Q: What does MS-B86bl give for the (010) surface plane of MnCO3 in P2/c (14.3 Å thick) (remark: not the ground state)?
A: The net magnetic moment is 1.00 μB/atom.

Task: estimate the DFT-LDA result for a neutral Sb-on-As antisite defect in Sb3AsTe3 in C2/m (cell size N_atoms = 42).
Answer: density of states within about 0.4 eV of the Fermi level 0.183 states/eV per atom

Task: estimate the r2SCAN+D3(BJ) result for La3Zn2Ga in Cmmm.
Answer: volume 26.1 Å³/atom

Q: What does AM05 give for a neutral Ir-site vacancy (4-fold site) in Ca2RhIr3Sn4 in P-4m2 (pure-element reservoirs, 30-atom supercell) (remark: doubtful: it includes the strain energy of another functional's geometry)?
A: The formation energy is 0.62 eV.

Task: estimate the DFT (PBEsol) result for HfTi3Zr4O4 in P3m1.
Answer: elastic constant C33 315.1 GPa, elastic constant C44 92.28 GPa, highest zone-centre vibration of the computed cell 440.5 cm⁻¹, energy of mixing from HfZrO and TiZrO in the P3m1 structure 5.988 meV/atom, Poisson's ratio (Hill average) 0.279 and longitudinal speed of sound in a polycrystal 6.442 km/s

Q: What does r2SCAN meta-GGA give for the (100) surface plane of Co2Pt5Ni3 in C2/m (4.1 Å thick)?
A: The surface energy is 2.23 J/m2.

Q: What does r2SCAN meta-GGA give for a Cu-on-Ag substitution (9-fold site) in CaAg4Al6 in P-6m2 (substitution level 1/12)?
A: The density of states within about 0.4 eV of the Fermi level is 0.283 states/eV per atom.

Task: estimate the HSE06 hybrid DFT result for a neutral Te-site vacancy in Y4GaTeSe2 in P2/m (pure-element reservoirs, 32-atom supercell) (remark: doubtful: it includes the strain energy of another functional's geometry).
Answer: formation energy 3.73 eV